DFT results

When La5YAu4Hg2 [I4mm] is calculated with GGA-PBEsol (remark: without LO-TO splitting), the highest optical phonon frequency at Γ is 130 cm⁻¹.